First-principles data

r²SCAN+rVV10 run on BaHf2SnSe2S4 in Pmn2_1, orthorhombic finished: volume = 24.3 Å³ per atom